Mg₅CoO₆ in C2/m, element: Co by PBEsol+U+V (U and V by linear response) → maximum local magnetic moment (PBEsol+U+V) 2.61 μB